First-principles data

compound & case & functional & remark & formation enthalpy [eV/atom] \\
\hline
Re$_2$S$_3$Se & free-standing 2D crystal & LDA+SOC & doubtful: it includes the strain energy of another functional's geometry & -0.4 \\